Simulation summary

Within HSE06 on r2SCAN+rVV10 geometries, a free-standing (001) film of 6 cation layers cut from tetragonal (P42/nmc) Hf0.5Zr0.5O2 (indexed on a 3.6 × 3.6 × 5.2 Å cell, Hf and Zr in alternate planes, with 2 H2O taken up on each face per 26 Å² cell) (remark: not checked against measurements; the bare film is only metastable; it may have no barrier to the lower form; sensitive to the arrangement of H; only metastable) is found to have a change in ionisation energy from the bare film (from the bulk band edge, mean of both faces) of -1.65 eV. a free-standing (100) film of 6 cation layers cut from polar orthorhombic (Pca21) HfO2 (polar axis c, with 2 NH3 taken up on each face per 25 Å² cell) was studied in r2SCAN+rVV10 (remark: not checked against measurements; the bare film is only metastable; it may have no barrier to the lower form; sensitive to the arrangement of H; only metastable), where its change in ionisation energy from the bare film (from the bulk band edge, mean of both faces) equals -3.77 eV. Within one-shot HSE06 on r2SCAN+rVV10 orbitals and geometries, a free-standing ZrO2 slab (parent phase: polar orthorhombic Pca21, orientation: (011), cation layers: 8) (P along c, 1 Cl⁻ added to the P+ surface and 1 H⁺ to the P− surface per 38 Å²) (remark: not checked against measurements; the bare film is only metastable; sensitive to the arrangement of H) is found to have a change in ionisation energy from the bare film (from the bulk band edge, mean of both faces) of 1.23 eV.